r2SCAN+rVV10 predicts that Ce-doped polar orthorhombic Hf$_{0.5}$Zr$_{0.5}$O$_2$ (Pca2₁) with Ce on 6.25% of cation sites ((111) thin film under -2% epitaxial strain, equal biaxial, one Hf$_{15}$Zr$_{15}$Ce$_2$O$_{64}$ SQS supercell, single-domain, Cartesian 1 along the longest lattice vector of the polar cell, 3 along +P with fluorite as the zero of polarization) (remark: not checked against measurements) has an out-of-plane d$_{33}$,f of a substrate-clamped film of -3.81 pm/V.

PBEsol gives vacancy-compensated Al-doped Pca2₁ HfO$_2$, Al on 12.5% of cation sites and vacancies on 3.12% of O sites ((111) thin film under -2% epitaxial strain, equal biaxial, one Hf$_{28}$Al$_4$O$_{62}$ SQS supercell, single-domain, Cartesian 1 along the longest lattice vector of the polar cell, 3 along +P with fluorite as the zero of polarization) (remark: not checked against measurements; a more distorted form of the stress-free polar phase is lower) an out-of-plane d$_{33}$,f of a substrate-clamped film of -8.62 pm/V.

LDA predicts that vacancy-compensated Ca-doped Pca2₁ HfO$_2$, Ca on 3.12% of cation sites and vacancies on 1.56% of O sites ((001) thin film under -1% epitaxial strain, equal biaxial, one Hf$_{31}$CaO$_{63}$ SQS supercell, single-domain, Cartesian 1 along the longest lattice vector of the polar cell, 3 along +P with fluorite as the zero of polarization) (remark: not checked against measurements) has an out-of-plane d$_{33}$,f of a substrate-clamped film of -2.70 pm/V.

PBEsol predicts that wurtzite AlN doped with 8.33% Gd on the cation sites ((0001) film, ε$_{xx}$ = ε$_{yy}$ = 0%, single SQS cell (Al$_{44}$Gd$_4$N$_{48}$), single ferroelectric domain) (remark: the same calculation in r2SCAN+rVV10 missed its lab check) has an out-of-plane d$_{33}$,f of a substrate-clamped film of 5.56 pm/V.

LDA gives wurtzite AlN doped with 16.7% La on the cation sites ((0001) film, ε$_{xx}$ = ε$_{yy}$ = -3%, single SQS cell (Al$_{40}$La$_8$N$_{48}$), single ferroelectric domain) (remark: the same calculation in r2SCAN+rVV10 missed its lab check) an out-of-plane d$_{33}$,f of a substrate-clamped film of 2.80 pm/V.

LDA gives wurtzite Al$_{0.75}$Sc$_{0.25}$N doped with 8.33% B on the cation sites ((0001) film, ε$_{xx}$ = ε$_{yy}$ = 0%, single SQS cell (Al$_{32}$Sc$_{12}$B$_4$N$_{48}$), single ferroelectric domain) (remark: the same calculation in r2SCAN+rVV10 missed its lab check) an out-of-plane d$_{33}$,f of a substrate-clamped film of 11.30 pm/V.

r2SCAN gives vacancy-compensated Ba-doped Pca2₁ Hf$_{0.5}$Zr$_{0.5}$O$_2$, Ba on 3.12% of cation sites and vacancies on 1.56% of O sites ((111) thin film under +1% epitaxial strain, equal biaxial, one Zr$_{16}$Hf$_{15}$BaO$_{63}$ SQS supercell, single-domain, Cartesian 1 along the longest lattice vector of the polar cell, 3 along +P with fluorite as the zero of polarization) (remark: not checked against measurements) an out-of-plane d$_{33}$,f of a substrate-clamped film of -2.59 pm/V.

r2SCAN+rVV10 predicts that polar orthorhombic (Pca21) Hf0.5Zr0.5O2 with Sc on 6.25% of the cation sites and compensating vacancies on 1.56% of the O sites ((111) film at -2% biaxial strain, one quasi-random Hf15Zr15Sc2O63 cell, single domain, axis 1 the long one and 3 along the polarization as counted from fluorite) (remark: not checked against measurements) has an out-of-plane d$_{33}$,f of a substrate-clamped film of -2.70 pm/V.

PBEsol gives vacancy-compensated Sr-doped Pca2₁ ZrO$_2$, Sr on 6.25% of cation sites and vacancies on 3.12% of O sites ((111) thin film under -2% epitaxial strain, equal biaxial, one Zr$_{30}$Sr$_2$O$_{62}$ SQS supercell, single-domain, Cartesian 1 along the longest lattice vector of the polar cell, 3 along +P with fluorite as the zero of polarization) (remark: not checked against measurements; functionals disagree widely) an out-of-plane d$_{33}$,f of a substrate-clamped film of -6.60 pm/V.

PBEsol gives wurtzite AlN alloyed with Mg and Ti at 8.33% and 8.33% of the cation sites, respectively ((0001) film, ε$_{xx}$ = ε$_{yy}$ = 0%, single SQS cell (Al$_{40}$Mg$_4$Ti$_4$N$_{48}$), single ferroelectric domain) (remark: the same calculation in r2SCAN+rVV10 missed its lab check) an out-of-plane d$_{33}$,f of a substrate-clamped film of 6.79 pm/V.

r2SCAN gives wurtzite AlN alloyed with Mg and Ta at 25% and 12.5% of the cation sites, respectively ((0001) film, ε$_{xx}$ = ε$_{yy}$ = +3%, single SQS cell (Al$_{30}$Mg$_{12}$Ta$_6$N$_{48}$), single ferroelectric domain) (remark: the same calculation in r2SCAN+rVV10 missed its lab check; functionals disagree widely) an out-of-plane d$_{33}$,f of a substrate-clamped film of 22.75 pm/V.

r2SCAN+rVV10 predicts that wurtzite Al0.67Sc0.33N with Y on 16.7% of the cation sites ((0001) film at +2% biaxial strain, one quasi-random Al24Sc16Y8N48 cell, single domain) (remark: this method missed its lab check) has an out-of-plane d$_{33}$,f of a substrate-clamped film of 24.19 pm/V.

LDA gives polar orthorhombic (Pca21) ZrO2 with Y on 6.25% of the cation sites and compensating vacancies on 1.56% of the O sites ((111) film at 0% biaxial strain, one quasi-random Zr30Y2O63 cell, single domain, axis 1 the long one and 3 along the polarization as counted from fluorite) (remark: not checked against measurements) an out-of-plane d$_{33}$,f of a substrate-clamped film of -1.18 pm/V.

r2SCAN+rVV10 predicts that vacancy-compensated Gd-doped Pca2₁ HfO$_2$, Gd on 12.5% of cation sites and vacancies on 3.12% of O sites ((001) thin film under -2% epitaxial strain, equal biaxial, one Hf$_{28}$Gd$_4$O$_{62}$ SQS supercell, single-domain, Cartesian 1 along the longest lattice vector of the polar cell, 3 along +P with fluorite as the zero of polarization) (remark: not checked against measurements; functionals disagree widely) has an out-of-plane d$_{33}$,f of a substrate-clamped film of -1.18 pm/V.

LDA gives polar orthorhombic (Pca21) HfO2 with Sc on 6.25% of the cation sites and compensating vacancies on 1.56% of the O sites ((001) film at 0% biaxial strain, one quasi-random Hf30Sc2O63 cell, single domain, axis 1 the long one and 3 along the polarization as counted from fluorite) (remark: not checked against measurements) an out-of-plane d$_{33}$,f of a substrate-clamped film of -3.30 pm/V.

PBEsol gives the noncentrosymmetric orthorhombic Pca2₁ polymorph of ZrO$_2$ (coherently strained (101) film, -2% biaxial, single ferroelectric domain, 1-axis long, 3-axis parallel to the fluorite-referenced polarization) (remark: not checked against measurements) an out-of-plane d$_{33}$,f of a substrate-clamped film of -6.04 pm/V.